Calculated properties

Y6ZrN7 (R-3) by DFT-r2SCAN → ρ_calc 6.05 g/cm3, energy relative to competing phases -2 meV atom⁻¹, cohesive energy of the solid 6.54 eV/atom, total DOS at the Fermi energy 0.11 per eV per atom
In2W3O12 (Pbcn) by r²SCAN, of the electrons alone, at long wavelengths → optical birefringence 0.023, n 1.673
CuAlSi2As4 (P-42c) by DFT-r2SCAN → E_f -0.23 eV/atom
As2Te2S (R-3m) by HSE06+D3 → calculated electronic band gap 0.83 eV
YIrH6 (R-3m) by Meep, on r²SCAN with the gap of HSE06 → extinction ratio of the wire grid at 193 nm 36.4 dB, pass-axis transmittance of the wire grid at 193 nm 26 %
SrLaC4 (P2/c), (10-1) surface by DFT-r2SCAN → E_vac − EF 2.33 eV
BaCdTe2 (P3m1) by r²SCAN+rVV10 → volume 39.5 A^3/atom
VS3 (P1) by DFT-r2SCAN → shear modulus 10 GPa, Young's modulus of elasticity 27 GPa